Computed values

Ti₂Pt₂SnPb in P4̄m2
functional: MACE-MPA-0 (machine-learned potential)
formation energy referenced to the F4̄3m phases of TiPtSn and TiPtPb: -6.269 meV per atom